First-principles data

## methylated amorphous SiO2 with 2.8 Si-CH3/nm² and 1.4 OH/nm² (model of SiOCH), Mo(C6H6)2 adsorbed, cell footprint 1.45 nm²
ωB97M-V//r²SCAN+rVV10 results
remark: not checked against measurements; a structure isn't fully relaxed; one patch of a glass that a learned potential made; the slab may have a lower form
molecular ΔE_ads (negative for binding): -0.82 eV